DFT results

Within r2SCAN+rVV10, a gain peak (mostly the Si-H stretch of SiH bonded to three Si) in the infrared difference spectrum (after less before, reacting groups only, field normal to the surface, 20 cm-1 line width) of the step Cl* + H* → HCl(g) (at two bonded surface atoms (Si-Cl and Si-H)) on otherwise H-passivated (110) surface of Si (1.3 nm² cell) (remark: the product may have lower forms) is found to have a harm. freq. of 2139 cm^-1.
Within rev-vdW-DF2, the band of the antisymmetric Si-O stretch of O bonded to two Si (mixed with the antisymmetric N-C stretch of CH3 bonded to N; rock of CH3 bonded to N; one mode per cell) at the reacting site after the step O-H* + SiMe2(NMe2)2 → O-SiMe(NMe2)2* + CH4 on amorphous SiO2 surface with 4.1 OH groups per nm² (1.5 nm² cell) (remark: such values missed their lab check in r2SCAN+rVV10; one small patch, and a learned potential made the glass; the product may have lower forms) is found to have a harm. freq. of 1105 cm^-1.